HSE12s gives the SnCu₂Sc₂ (101) surface in P4/mbm, no. 127 (6.2 Å film) (remark: doubtful: it includes the strain energy of another functional's geometry) a specific surface energy of 1.41 J/m².

r²SCAN gives the AgKC₂ (110) surface in P4/mmm, no. 123 (9.0 Å film) a specific surface energy of 0.18 J/m².

GGA-PBEsol predicts that the B-Ta₂O₅ (001) surface (13.4 Å film) has a specific surface energy of 1.69 J/m².

r²SCAN predicts that the Ni₃RuY₄ (110) surface in P4/mmm, no. 123 (11.8 Å film) has a specific surface energy of 1.37 J/m².

GGA-PBEsol predicts that the CuMgP (10-10) surface in P6₃mc, no. 186 (10.2 Å film) has a specific surface energy of 1.06 J/m².

vdW-DF-cx predicts that the MoSi2-type AlAu₂ (100) surface (8.3 Å film) (remark: doubtful: it includes the strain energy of another functional's geometry) has a specific surface energy of 1.67 J/m².

DFT-LDA gives the (110) surface of TiRuRhZn in F-43m (6.4 Å film) (remark: doubtful: it includes the strain energy of another functional's geometry) a specific surface energy of 2.59 J/m².

optB86b-vdW predicts that the AuAgK₂S₂ (100) surface in C2/m, no. 12 (12.1 Å film) (remark: doubtful: it includes the strain energy of another functional's geometry) has a specific surface energy of 0.48 J/m².

r²SCAN predicts that the (001) surface of YScIr in Pnma (4.3 Å film) has a specific surface energy of 0.91 J/m².

SCAN+rVV10 predicts that the TaCsSBr₄ (100) surface in C2, no. 5 (5.6 Å film) (remark: doubtful: it includes the strain energy of another functional's geometry) has a specific surface energy of 0.11 J/m².

DFT-LDA predicts that the (001) surface of ZrP2O7 in Pnnm (10.9 Å film) (remark: doubtful: it includes the strain energy of another functional's geometry) has a specific surface energy of 1.27 J/m².

r²SCAN predicts that the Ag₄Au₄Pd (001) surface in I4/mmm, no. 139 (6.0 Å film) has a specific surface energy of 1.15 J/m².

r²SCAN predicts that the (11-20) surface of ScZrPSe in R3m (7.3 Å film) has a specific surface energy of 1.37 J/m².

PET-OMat-S (machine-learned potential) gives the MoCsO₃ (110) surface in P2₁/m, no. 11 (8.0 Å film) a specific surface energy of 0.27 J/m².

PET-MAD-S 1.6 (machine-learned potential) gives the Sn₄Sr (110) surface in Cmcm, no. 63 (9.1 Å film) a specific surface energy of 0.50 J/m².

optB88-vdW predicts that the Ni₅Co (100) surface in Cmmm, no. 65 (10.4 Å film) (remark: doubtful: it includes the strain energy of another functional's geometry) has a specific surface energy of 2.78 J/m².

TM predicts that the Ni₂LaGeSb (110) surface in P4/nmm, no. 129 (8.6 Å film) (remark: doubtful: it includes the strain energy of another functional's geometry) has a specific surface energy of 1.45 J/m².

r2SCAN+D3(BJ)-ATM gives the Cs₂TeCl₄I₂ (101) surface in I4/mmm, no. 139 (12.5 Å film) a specific surface energy of 0.12 J/m².

SevenNet-0 (machine-learned potential) gives the CoHfGe (001) surface in Pnma, no. 62 (10.7 Å film) a specific surface energy of 1.94 J/m².

MEAM (force field) gives the NiMn₃ (0001) surface in P6₃/mmc, no. 194 (5.9 Å film) a specific surface energy of 1.43 J/m².

r²SCAN predicts that the (001) surface of Ta2WMo8 in C2/m (20.5 Å film) has a specific surface energy of 3.54 J/m².

GGA-PBEsol predicts that the (101) surface of Y5RuAg4 in P4/mmm (10.3 Å film) has a specific surface energy of 1.36 J/m².

r²SCAN predicts that the (100) surface of Cs2TeCl4Br2 in I4/mmm (15.1 Å film) has a specific surface energy of 0.10 J/m².

GGA-PBEsol gives the ordered Mg₀.₂₅Zn₀.₇₅O (100) surface in C2/m, no. 12 (11.0 Å film) a specific surface energy of 0.70 J/m².